First-principles data

With r2SCAN+rVV10, we obtain for VPtTe4 [P2/m] a net magnetization of 0.3 μ_B/atom.
With revPBE, we obtain for CoPd2Ni [Cm] a net magnetization of 0.8 μ_B/atom.
With GFN1-xTB (tight binding), we obtain for SiGe [P-6m2] (+1.6% uniaxial strain along [11-20], other dimensions held) a lowest Γ-point phonon frequency excluding acoustic modes (imaginary reported as negative) of 48.14 cm-1.
Calculations on disodium sulfide [P63/mmc] with DFT-PBE yield an enthalpy of formation of -1.0 eV atom⁻¹. In the lab, Na2S (cubic, Fm-3m) shows a formation enthalpy of -372 kJ/mol, or -1.29 eV/atom (298 K).